Computed values

P63/mmc Hf(10-10) on Fm-3m ZrN(100) by r2SCAN+rVV10 => work of separation per unit area 3.10 J/m2, shortest nearest-neighbour distance across the interface 2.30 Å, contact potential difference V_CPD 1.79 eV
cubic Li2Te(111) grown on tetragonal BaTiO3(210) by r2SCAN+rVV10 => work of separation per unit area 0.940 J/m2, shortest nearest-neighbour distance across the interface 1.77 Å, interface dipole barrier 0.192 eV
tetragonal SnO2(100)/cubic CsPbCl3(110) junction by r2SCAN+rVV10 with HSE06 band edges => valence band lineup (SnO2 measured from CsPbCl3) -2.72 eV, conduction band lineup (SnO2 measured from CsPbCl3) -1.42 eV
cubic HoTe(100) contact to cubic MnO(100) by r2SCAN+rVV10 with HSE06 band edges (remark: this method failed a lab check: a barrier's change between two metals on one substrate; 4f levels left out) => Schottky barrier to the conduction band 0.0903 eV, Schottky barrier to the valence band 2.92 eV
fcc Ag(100) contact to δ-UO3(100) by r2SCAN+rVV10 with HSE06 band edges (remark: this method failed a lab check: a barrier's change between two metals on one substrate) => Schottky barrier to the conduction band 0.338 eV, Schottky barrier to the valence band 2.00 eV
orthorhombic GeSe(001)/monoclinic Cu2GeSe3(010) junction by r2SCAN+rVV10 with HSE06 band edges => valence band lineup (GeSe measured from Cu2GeSe3) 0.516 eV, conduction band lineup (GeSe measured from Cu2GeSe3) 1.36 eV
PtS2 on PtSeS by HSE06 with r2SCAN's spin-orbit shift => calculated band gap Eg of PtSeS 2.11 eV, calculated band gap Eg of PtS2 2.62 eV
P63/mmc Os(0001) on Fm-3m HfB12(111) by r2SCAN+rVV10 => work of separation per unit area 6.06 J/m2, shortest nearest-neighbour distance across the interface 2.27 Å, contact potential difference V_CPD -0.535 eV
YGa3 [P6_3/mmc] by r2SCAN meta-GGA => mean atomic volume 19.2 Å3/atom
zinc orthosilicate (Zn2SiO4) [Pbca] by r2SCAN meta-GGA => E_f -2.22 eV per atom; vs expt.: Zn2SiO4 (trigonal, R-3): formation enthalpy = -1642 kJ/mol
bcc Nb(110) grown on wurtz-stannite Cu2ZnSiS4(010) by r2SCAN+rVV10 (remark: this method failed a lab check: work of separation) => work of separation per unit area 2.05 J/m2
Pm-3m RbGeI3(100) on C2/m Ga4GeO8(001) by r2SCAN+rVV10 => work of separation per unit area 0.447 J/m2, shortest nearest-neighbour distance across the interface 1.96 Å, interface dipole barrier 0.735 eV